Computed values

At the MACE-MPA-0 (machine-learned potential) level, Ca2Pt2Zn (Immm) shows a volume per atom of 21.4 Å³/atom.
At the PBEsol level, NiPd<sub>2</sub> (I4/mmm) (spins alternating (001) planes) shows a volume per atom of 13.3 Å³/atom.
At the PBEsol level, Ga<sub>2</sub>HgCoSr (P4/mmm) shows a volume per atom of 20.9 Å³/atom.
At the HSE06 level, Sc3Ir2Mg3 (P-62m) shows a volume per atom of 19.8 Å³/atom.
At the MACE-MPA-0 (machine-learned potential) level, Fe<sub>2</sub>Bi<sub>3</sub>ScO<sub>9</sub> (C2/m) shows a volume per atom of 13.6 Å³/atom.
According to PBEsol, Zn<sub>2</sub>LaSrSi<sub>2</sub> (C2/m) has a volume per atom of 22.3 Å³/atom.
According to LDA, chalcopyrite MgSiAs<sub>2</sub> has a volume per atom of 23.2 Å³/atom.
According to PET-OMAD-S (machine-learned potential), YBa<sub>5</sub>C<sub>6</sub> (C2/m) (-0.75% uniaxial strain along [010]) has a volume per atom of 21.8 Å³/atom.